NiPdCo4 (space group P-6m2), (11-20) surface plane, 6.3 Å film by WC -> magnetic moment 1.37 μB per atom
Co3FeSc4, (100)-cut slab, about 9 Å thick ({110} on the underlying cubic axes), with Ru for the outermost Co by DFT (r2SCAN) -> magnetic moment 0.37 μB per atom
Al2MnGe (space group Cmcm), (001) surface plane, 11.8 Å film by DFT (r2SCAN) -> magnetic moment 0.20 μB per atom
NiIr (space group R-3m), (10-10) surface plane, 3.8 Å film by vdW-DF -> magnetic moment 0.50 μB per atom